* ordered AlAs₀.₂Sb₀.₈ (R3m), at p = 1.5 GPa: r2SCAN+D3(BJ) theoretical band gap 0.93 eV
* LuCuSn (P6₃/mmc): vdW-DF-cx density of states within about 0.2 eV of the Fermi energy 0.346 states/eV per atom
* FeCu4S4 (I-42m), at 4.5 GPa: WC density of states within about 0.2 eV of the Fermi energy 0.316 states/eV per atom, electron spin polarization in an energy window around E_F 90.29 %, maximum atom-resolved spin moment 2.893 Bohr magnetons
* Bi4Se3O4 (Amm2): LDA (remark: doubtful: it includes the strain energy of another functional's geometry) formation enthalpy -1.02 eV atom⁻¹
* Cu₂HgSnS₂Te₂ (C2): PET-OMAD-S (machine-learned potential) cell volume per atom 24.8 Å^3/atom
* YMgLa₂ (Fm-3m): BLYP cell volume per atom 34.5 Å^3/atom
* MoRh₂Cu (Pmmm): mBEEF cell volume per atom 13.4 Å^3/atom
* MgSiPSb (I2₁2₁2₁): HSE06 theoretical band gap 1.33 eV
* SrSbBiO6 (P312): optPBE-vdW lowest zone-centre optic mode frequency (negative when imaginary) 100.5 cm⁻¹
* Ba2CaB2Te2Se4 (P-1): HLE16 (remark: doubtful) electron effective mass m* 1.46 m0
* Mn2FeAl3 (P4/mmm), +2.25% shear strain between [001] and [110]: PBEsol+DMFT maximum long-time d-shell magnetic moment in the paramagnetic phase 2.128 Bohr magnetons, largest instantaneous d-shell magnetic moment 2.667 Bohr magnetons
* In₂Ga₂As₃Sb (P3m1), (0001) in-plane biaxial strain of -0.5%: r²SCAN cell volume per atom 27.0 Å^3/atom
* Sc2NbVO7 (Cm): r²SCAN lattice parameter a 6.398 Å, lattice parameter b 8.923 Å, c-axis lattice parameter 5.274 Å, ρ 3.873 g/cm³, mean nearest-neighbor separation 1.904 Å, lattice angle β of the conventional cell 100.0 deg
* CsYIn2Cl6 (R3): HSE06 electron effective mass m* 1.11 m0
* HfZrSnC (P-6m2): GGA-PBEsol electron-phonon resistivity at 300 K 17.9 uOhm cm
* B19 VPt (Pmma), -1.6% uniaxial strain along [010]: PBEsol+DMFT theoretical band gap 0.00 eV